DFT results

Calculations on hexagonal PdRh<sub>5</sub>V<sub>3</sub> (P6<sub>3</sub>/mcm) with r²SCAN yield an EFG tensor eigenvalue V<sub>zz</sub> for V of 2.79 ×10²¹ V/m², a quadrupole asymmetry parameter for vanadium of 0.36, a magnitude of the V quadrupole coupling constant of 3.51 MHz, a frequency of the uppermost V NQR line of 0.742 MHz, an EFG tensor eigenvalue V<sub>zz</sub> for Pd of -3.80 ×10²¹ V/m² and a quadrupole asymmetry parameter for palladium of 0.00. Calculations on tetragonal Al<sub>2</sub>Rh<sub>2</sub>Mg (P4/mbm) with r²SCAN yield an EFG tensor eigenvalue V<sub>zz</sub> for Mg of 3.00 ×10²¹ V/m², a quadrupole asymmetry parameter for magnesium of 0.00, a magnitude of the Mg quadrupole coupling constant of 14.5 MHz, a frequency of the uppermost Mg NQR line of 4.34 MHz, an EFG tensor eigenvalue V<sub>zz</sub> for Rh of -8.05 ×10²¹ V/m² and a quadrupole asymmetry parameter for rhodium of 0.41. With r²SCAN, we obtain for orthorhombic CdNa<sub>2</sub>F<sub>4</sub> (Pbam) an EFG tensor eigenvalue V<sub>zz</sub> for Na of 0.55 ×10²¹ V/m², a quadrupole asymmetry parameter for sodium of 0.77, a magnitude of the Na quadrupole coupling constant of 1.39 MHz, a frequency of the uppermost Na NQR line of 0.762 MHz, an EFG tensor eigenvalue V<sub>zz</sub> for Cd of 5.23 ×10²¹ V/m² and a quadrupole asymmetry parameter for cadmium of 0.69. With r2SCAN+rVV10, we obtain for K2ThCl8 (C2/m) an EFG tensor eigenvalue V<sub>zz</sub> for K of 1.41 ×10²¹ V/m², a quadrupole asymmetry parameter for potassium of 0.19, a magnitude of the K quadrupole coupling constant of 2.05 MHz, a frequency of the uppermost K NQR line of 1.03 MHz, an EFG tensor eigenvalue V<sub>zz</sub> for Th of 9.81 ×10²¹ V/m² and a quadrupole asymmetry parameter for thorium of 0.89. Calculations on tetragonal GaMnAg<sub>2</sub>S<sub>4</sub> (I-4) with r²SCAN yield an EFG tensor eigenvalue V<sub>zz</sub> for Mn of -0.91 ×10²¹ V/m², a quadrupole asymmetry parameter for manganese of 0.00, a magnitude of the Mn quadrupole coupling constant of 7.24 MHz, a frequency of the uppermost Mn NQR line of 2.17 MHz, an EFG tensor eigenvalue V<sub>zz</sub> for Ga of -0.39 ×10²¹ V/m² and a quadrupole asymmetry parameter for gallium of 0.00. With r²SCAN, we obtain for hexagonal Zn<sub>4</sub>YSr (P6/mmm) an EFG tensor eigenvalue V<sub>zz</sub> for Sr of -5.86 ×10²¹ V/m², a quadrupole asymmetry parameter for strontium of 0.00, a magnitude of the Sr quadrupole coupling constant of 43.2 MHz, a frequency of the uppermost Sr NQR line of 7.20 MHz, an EFG tensor eigenvalue V<sub>zz</sub> for Y of 2.38 ×10²¹ V/m² and a quadrupole asymmetry parameter for yttrium of 0.00. With r²SCAN, we obtain for rhombohedral ZnRh<sub>4</sub>Sc<sub>2</sub>Y (R-3m) an EFG tensor eigenvalue V<sub>zz</sub> for Zn of -1.16 ×10²¹ V/m², a quadrupole asymmetry parameter for zinc of 0.00, a magnitude of the Zn quadrupole coupling constant of 3.44 MHz and a frequency of the uppermost Zn NQR line of 1.03 MHz. Calculations on alpha-silver gallium oxide with r²SCAN yield an EFG tensor eigenvalue V<sub>zz</sub> for O of 2.62 ×10²¹ V/m², a quadrupole asymmetry parameter for oxygen of 0.00, a magnitude of the O quadrupole coupling constant of 1.62 MHz and a frequency of the uppermost O NQR line of 0.487 MHz. Calculations on orthorhombic Al<sub>8</sub>Co<sub>2</sub>Fe (Immm) with r²SCAN yield an EFG tensor eigenvalue V<sub>zz</sub> for Fe of -3.20 ×10²¹ V/m², a quadrupole asymmetry parameter for iron of 0.52, an EFG tensor eigenvalue V<sub>zz</sub> for Co of 3.83 ×10²¹ V/m², a quadrupole asymmetry parameter for cobalt of 0.38, a magnitude of the Co quadrupole coupling constant of 38.9 MHz and a frequency of the uppermost Co NQR line of 8.22 MHz. With r²SCAN, we obtain for orthorhombic NiCo<sub>2</sub>Zr (Cmcm) an EFG tensor eigenvalue V<sub>zz</sub> for Zr of -4.35 ×10²¹ V/m², a quadrupole asymmetry parameter for zirconium of 0.97, a magnitude of the Zr quadrupole coupling constant of 18.5 MHz, a frequency of the uppermost Zr NQR line of 4.92 MHz, an EFG tensor eigenvalue V<sub>zz</sub> for Co of -1.24 ×10²¹ V/m² and a quadrupole asymmetry parameter for cobalt of 0.85. Calculations on monoclinic Al<sub>2</sub>Pd<sub>2</sub>Sc (C2/m) with r²SCAN yield an EFG tensor eigenvalue V<sub>zz</sub> for Sc of 6.03 ×10²¹ V/m², a quadrupole asymmetry parameter for scandium of 0.14, a magnitude of the Sc quadrupole coupling constant of 32.1 MHz, a frequency of the uppermost Sc NQR line of 6.87 MHz, an EFG tensor eigenvalue V<sub>zz</sub> for Pd of -3.42 ×10²¹ V/m² and a quadrupole asymmetry parameter for palladium of 0.87. With r²SCAN, we obtain for CaLaInSn (Pmmm) an EFG tensor eigenvalue V<sub>zz</sub> for Ca of -0.44 ×10²¹ V/m², a quadrupole asymmetry parameter for calcium of 0.54, a magnitude of the Ca quadrupole coupling constant of 0.436 MHz, a frequency of the uppermost Ca NQR line of 0.091 MHz, an EFG tensor eigenvalue V<sub>zz</sub> for La of -7.34 ×10²¹ V/m² and a quadrupole asymmetry parameter for lanthanum of 0.19.